Simulation summary

Within PBEsol, ordered Ba0.5Ca0.5SO4 (R-3, #148) is found to have an elastic stiffness c13 of 37.15 GPa, an elastic stiffness c33 of 61.53 GPa, an elastic stiffness c44 of 37.72 GPa, a Poisson's ratio (Hill) of 0.278, an aggregate compressional wave velocity V_P of 4.801 km/s and a v_t (polycrystal) of 2.663 km/s.
Ta2Pb (I4/mmm) was studied in PBEsol, where its elastic stiffness c13 equals 104.6 GPa, its elastic stiffness c33 equals 239.5 GPa, its elastic stiffness c44 equals 89.46 GPa, its Poisson's ratio (Hill) equals 0.285, its aggregate compressional wave velocity V_P equals 4.041 km/s and its v_t (polycrystal) equals 2.216 km/s.